[RPBE on r2SCAN geometries] nickel disilicide (NiSi2) (Fm-3m, no. 225), shear displacement of 1/2[1-10] across the (111) slip plane, slip between atomic layers separated by 1.55 Å (remark: not checked against measurements; the true top may lie between two points): unstable stacking fault energy (also relaxed sideways) = 660 mJ/m²
[LDA on r2SCAN geometries] silicon (Si) (P63/mmc, no. 194), glide by [0001] on the (10-10) slip plane, slip between atomic layers separated by 2.21 Å (remark: not checked against measurements): unstable stacking fault energy (relaxed only along the normal) = 1235 mJ/m²
[LDA on r2SCAN geometries] titanium monocarbide (TiC) (Fm-3m, no. 225), shear displacement of 1/2[1-10] across the (111) slip plane (remark: not checked against measurements): unstable stacking fault energy (relaxed only along the normal) = 4160 mJ/m²
[PBEsol on r2SCAN geometries] palladium (Pd) (Fm-3m, no. 225), shear displacement of 1/6[11-2] across the (111) slip plane, next to a pre-existing ISF, as in twin formation (remark: not checked against measurements): unstable stacking fault energy (relaxed only along the normal, relative to the perfect crystal) = 325 mJ/m², fault energy after the whole slip (relaxed only along the normal, relative to the perfect crystal) = 161 mJ/m²
[DFT (r2SCAN)] iridium (Ir) (Fm-3m, no. 225), shear displacement of 1/6[11-2] across the (111) slip plane, 2% biaxial compressive strain in the plane (remark: not checked against measurements): unstable stacking fault energy (relaxed only along the normal) = 718 mJ/m², fraction of the slip at the energy's maximum (relaxed only along the normal) = 0.6, greatest restoring stress (relaxed only along the normal) = 13.04 GPa, fault energy after the whole slip (relaxed only along the normal) = 452 mJ/m²
[HSE06 on r2SCAN geometries] zinc sulphide (ZnS) (F-43m, no. 216), shear displacement of 1/2[1-10] across the (111) slip plane, shuffle set (remark: not checked against measurements): unstable stacking fault energy (relaxed only along the normal) = 957 mJ/m²
[RPBE on r2SCAN geometries] tungsten disilicide (WSi2) (I4/mmm, no. 139), glide by [100] on the (013) slip plane, slip between atomic layers separated by 2.00 Å (remark: not checked against measurements): unstable stacking fault energy (relaxed only along the normal) = 2877 mJ/m²
[DFT (r2SCAN)] indium(III) antimonide (InSb) (F-43m, no. 216), shear displacement of 1/2[1-10] across the (111) slip plane, shuffle-set slip, εzz = +3% (z along the slip-plane normal), with the work term for the corresponding constant stress (remark: not checked against measurements): unstable stacking fault energy (also relaxed sideways) = 698 mJ/m², fraction of the slip at the energy's maximum (also relaxed sideways) = 0.5
[PBEsol on r2SCAN geometries] VSi2 (P6222), slip by 1/3[2-1-10] on (01-10), between atomic planes 0.64 Å apart (remark: not checked against measurements): unstable stacking fault energy (relaxed only along the normal) = 3050 mJ/m²
[LDA on r2SCAN geometries] CdTe (F-43m), slip by 1/2[1-10] on (111), in the shuffle set, under 3% compressive strain along the plane's normal, counting the work against that constant stress (remark: not checked against measurements): unstable stacking fault energy (relaxed only along the normal) = 460 mJ/m²
[PBEsol on r2SCAN geometries] SiC (F-43m), slip by 1/2[1-10] on (111), in the shuffle set, with 10×10²⁰ free holes per cm³ (remark: not checked against measurements): unstable stacking fault energy (relaxed only along the normal) = 3634 mJ/m²
[LDA on r2SCAN geometries] TiSi2 (P6222), slip by 1/3[2-1-10] on (01-10), between atomic planes 0.66 Å apart (remark: not checked against measurements): unstable stacking fault energy (also relaxed sideways) = 2139 mJ/m²
[LDA on r2SCAN geometries] rhenium (Re) (P63/mmc, no. 194), shear displacement of 1/3[-12-10] across the (10-10) slip plane, ε∥ = +2% (biaxial, in-plane, tension positive) (remark: not checked against measurements): unstable stacking fault energy (relaxed only along the normal) = 1230 mJ/m²
[LDA on r2SCAN geometries] carbon (C) (Fd-3m, no. 227), shear displacement of 1/6[11-2] across the (111) slip plane, glide set, 3% compressive strain normal to the slip plane, including the work done against the constant normal stress (remark: not checked against measurements): unstable stacking fault energy (relaxed only along the normal) = 6188 mJ/m², fault energy after the whole slip (relaxed only along the normal) = 521 mJ/m²
[PBEsol on r2SCAN geometries] Cu3Au (Pm-3m, no. 221), shear displacement of 1/6[11-2] across the (111) slip plane, glide-plane interlayer distance 2.19 Å, biaxially compressed by 2% parallel to the slip plane (remark: not checked against measurements): unstable stacking fault energy (relaxed only along the normal) = 180 mJ/m², fault energy after the whole slip (relaxed only along the normal) = 154 mJ/m²
[DFT (r2SCAN)] boron arsenide (BAs) (F-43m, no. 216), shear displacement of 1/2[1-10] across the (111) slip plane, glide-set plane (remark: not checked against measurements): unstable stacking fault energy (also relaxed sideways) = 2486 mJ/m², fraction of the slip at the energy's maximum (also relaxed sideways) = 0.25
[LDA on r2SCAN geometries] titania (TiO2) (P42/mnm, no. 136), glide by [110] on the (001) slip plane, slip between atomic layers separated by 1.48 Å (remark: not checked against measurements; a relaxation didn't converge; the crystal is soft or unstable, so it depends on the cell's height; the crystal came apart on this path, so it's no barrier to slip): unstable stacking fault energy (relaxed only along the normal) = 3860 mJ/m²
[DFT (r2SCAN)] molybdenum disilicide (MoSi2) (I4/mmm, no. 139), shear displacement of 1/2[1-11] across the (110) slip plane, glide-plane interlayer distance 2.28 Å, biaxially compressed by 2% parallel to the slip plane (remark: not checked against measurements): unstable stacking fault energy (also relaxed sideways) = 2333 mJ/m², fraction of the slip at the energy's maximum (also relaxed sideways) = 0.72
[PBEsol on r2SCAN geometries] BN (F-43m), slip by 1/2[110] on (001), between atomic planes 0.90 Å apart (remark: not checked against measurements): unstable stacking fault energy (relaxed only along the normal) = 13738 mJ/m²
[DFT (r2SCAN)] aluminum nitride (AlN) (F-43m, no. 216), shear displacement of 1/6[11-2] across the (111) slip plane, twinning GSFE path, glide set, starting from a crystal with an intrinsic stacking fault on the adjacent plane (remark: not checked against measurements): unstable stacking fault energy (relaxed only along the normal, relative to the perfect crystal) = 2213 mJ/m², fraction of the slip at the energy's maximum (relaxed only along the normal) = 0.5, greatest restoring stress (relaxed only along the normal) = 42.29 GPa, fault energy after the whole slip (relaxed only along the normal, relative to the perfect crystal) = -170 mJ/m²
[HSE06 on r2SCAN geometries] indium(III) arsenide (InAs) (F-43m, no. 216), shear displacement of 1/2[1-10] across the (111) slip plane, shuffle plane, p-type with a carrier density of 2×10²⁰ cm⁻³ (remark: not checked against measurements; the cell has little or no gap): unstable stacking fault energy (also relaxed sideways) = 817 mJ/m²
[LDA on r2SCAN geometries] InP (P63mc), slip by 1/3[-12-10] on (10-10), between atomic planes 2.41 Å apart (remark: not checked against measurements): unstable stacking fault energy (also relaxed sideways) = 928 mJ/m²
[DFT (r2SCAN)] gallium(III) arsenide (GaAs) (P63mc, no. 186), glide by [0001] on the (10-10) slip plane, slip between atomic layers separated by 2.31 Å (remark: not checked against measurements; the true top may lie between two points): unstable stacking fault energy (relaxed only along the normal) = 1477 mJ/m², fraction of the slip at the energy's maximum (relaxed only along the normal) = 0.25, greatest restoring stress (relaxed only along the normal) = 12.79 GPa
[PBEsol on r2SCAN geometries] CuPd (Pm-3m), slip by [001] on (110) (remark: not checked against measurements): unstable stacking fault energy (relaxed only along the normal) = 1067 mJ/m²